Simulation summary

We ran DFT (PBE) on ordered CdS0.5Se0.5 [P4/mmm] and found that its formation energy is -0.5 eV atom⁻¹.
When Na2VF6 [P-31m] is calculated with BLYP (remark: doubtful: it includes the strain energy of another functional's geometry), the formation energy is -3.0 eV atom⁻¹.
When Pt2HgSe3 [P-3m1] is calculated with DFT-LDA, the formation energy is -0.4 eV atom⁻¹.
We ran PET-MAD-S 1.6 (machine-learned potential) on ordered Sn0.1875Si0.3125Ge0.5 [Pmm2] and found that its formation energy is 0.1 eV atom⁻¹.